Simulation summary

Calculations on the (11$\bar{2}$0) facet of rhombohedral Tl$_{3}$AsSe$_{3}$ (R3m) (4.9 Å film) with r2SCAN meta-GGA yield a surface energy σ of 0.2 J/m².

Calculations on the (100) facet of tetragonal Ti-Ag compound Ti$_{3}$Ag (P4/nmm) (7.2 Å film) with PET-OMAD-S (machine-learned potential) (remark: doubtful: the cells may differ in a second way, such as a distortion that only some of them made, so their differences needn't come from the stated change) yield a surface energy σ of 1.9 J/m².